Computed values

r2SCAN+D3(BJ) run on AuNCO (Cmcm), lattice fixed to that of AgNCO finished: lowest Γ-point phonon frequency excluding acoustic modes (imaginary reported as negative) = 48.93 1/cm
DFT-LDA run on HfPd5 (Cmmm) finished: density of states within about 0.2 eV of the Fermi energy = 0.432 states/eV per atom
DFT (r2SCAN) run on HfSn2PtS8 (C2/m) (remark: without LO-TO splitting) finished: maximum zone-center phonon frequency (no LO-TO splitting) = 341 1/cm
r2SCAN+SOC run on Cd2Sn2As2BiSb (C2) finished: mean atomic volume = 32.2 Å3/atom
MACE-MPA-0 (machine-learned potential) run on Sr4Ir2Pt2C3N (Fmmm) finished: G_Hill = 33.44 GPa, isotropic Young's modulus in the Voigt–Reuss–Hill (VRH) scheme = 89.52 GPa, ω_max(Γ) of the simulation cell = 877.9 1/cm, ν (Hill average) = 0.339, polycrystalline longitudinal elastic wave velocity v_l = 4.128 km s⁻¹, speed of sound (shear waves, polycrystal) = 2.039 km s⁻¹
hybrid DFT (HSE06) run on LaAg2GeSi (I4mm), +2.4% biaxial strain in the (001) plane finished: mean atomic volume = 20.9 Å3/atom
r2SCAN+SOC run on GeSe (Cmcm) finished: density of states within about 0.2 eV of the Fermi energy = 0.076 states/eV per atom
DFT-LDA run on SiSe2F5 (C2/m) finished: density of states within about 0.2 eV of the Fermi energy = 0.127 states/eV per atom
rSCAN run on MnCu2Ga (Fm-3m) finished: computed electronic band gap = 0.00 eV
PBEsol+SOC run on Ni5Si (Cmmm) finished: net spin moment = 0.04 μB per atom
DFT (PBEsol) run on KAcSnPbSe4 (I-4m2) finished: m_e* = 0.11 m_e
mBEEF run on Sr2IrH5 (I4mm), uniaxially strained by +1.2% along [001] finished: strain energy = 0.446 meV/atom, applied uniaxial stress (σ > 0 for tension) = 1.032 GPa
DFT (PBEsol) run on BeZn2Te3 (Cc) finished: density ρ = 5.611 g/cm3, average nearest-neighbor distance ⟨d_NN⟩ = 2.496 angstrom, cell parameter a = 7.228 angstrom, unit-cell parameter b = 12.55 angstrom, cell parameter along the c axis = 7.221 angstrom, cell angle beta (conventional cell) = 109.2 degrees
DFT (r2SCAN) run on CdHfN2 (R-3m), +1.6% biaxial strain parallel to (0001) finished: ε_⊥ (normal to the (0001) plane) = -1.058 %
LAK run on Li4IrCu (I422) finished: computed electronic band gap = 0.00 eV
RPA@r2SCAN run on Zn2Al3InO8 (R-3m) finished: formation energy = -2.65 eV/atom
DFT (PBEsol) run on Ag3SF (R3) (remark: without LO-TO splitting) finished: maximum zone-center phonon frequency (no LO-TO splitting) = 295 1/cm
hybrid DFT (HSE06) run on Pb3ZnSTe2Se (Pm) finished: mean atomic volume = 31.4 Å3/atom
DFT (PBEsol) run on RbCdIrCl6 (P312) (remark: doubtful) finished: m_e* = 4.69 m_e
PET-OMat-S (machine-learned potential) run on Y2Mn3NiGe4 (C222) finished: formation energy = -0.54 eV/atom
DFT (r2SCAN) run on RuNiAl2 (Cmmm) finished: formation energy = -0.77 eV/atom
DFT (r2SCAN) run on Hf2MoAu (P4/mmm) finished: lowest Γ-point phonon frequency excluding acoustic modes (imaginary reported as negative) = 81.71 1/cm
hybrid DFT (HSE06) run on ScAlO3 (P21/m) finished: computed electronic band gap = 6.72 eV
HSE12s run on Ba2IrH5 (I4mm) (remark: doubtful) finished: m_e* = 0.86 m_e
hybrid DFT (HSE06) run on Y3NbRu4 (P4/mmm) (remark: doubtful) finished: density of states within about 0.2 eV of the Fermi energy = 0.308 states/eV per atom
optB88-vdW run on Li5Cu (P4/mmm) (remark: doubtful: it relaxed to a cell whose proportions differ from the given one's by over 8%) finished: mean atomic volume = 17.5 Å3/atom
DFT (r2SCAN) run on YGa2AlN4 (I-4) finished: lowest Γ-point phonon frequency excluding acoustic modes (imaginary reported as negative) = 191.2 1/cm, one-third of the trace of the high-frequency dielectric tensor = 5.680, long-wavelength index of refraction (isotropic average) = 2.383, linear birefringence (e-ray index minus o-ray index) = 0.022
hybrid DFT (HSE06) run on Zn5Pb (R32) finished: computed electronic band gap = 0.00 eV
DFT (PBEsol) run on PtRhB2 (I-4m2), P = 1.5 GPa finished: lowest Γ-point phonon frequency excluding acoustic modes (imaginary reported as negative) = 118.1 1/cm
PET-OMAD-S (machine-learned potential) run on Pb3Si5Ge8 (R3m) finished: mean atomic volume = 24.7 Å3/atom
DD-RSH-CAM run on CdInAlTe4 (I-4) finished: computed electronic band gap = 2.17 eV
DFT (PBEsol) run on BaSr3Mg2As4 (Cm) (remark: without LO-TO splitting) finished: maximum zone-center phonon frequency (no LO-TO splitting) = 275 1/cm